crystal, system, method, remark, O 1s BE shift (initial state only) vs. mean O BE of the defect-free film [eV], "initial-state contribution to the O 1s binding energy shift, referenced to the same atom with no defect present [eV]"
amorphous InGaZnO4 (cooled at 270 K/ps), "O atom (bonded to 1 In and 2 Zn; 3.69 Å from the defect) at an O vacancy holding two H (charge +2; as one H on metal and a hydroxyl; the missing O was bonded to 3 Zn; nearest metals Zn at 1.8 Å, Zn at 2.2 Å, Zn at 2.5 Å, Zn at 3.2 Å and In at 3.7 Å)", r²SCAN, "not checked against measurements; a learned potential made the glass; without the cell's charged background, about 0.2 eV higher per unit of positive charge; with the core hole its sign may differ", 0.01, 0.22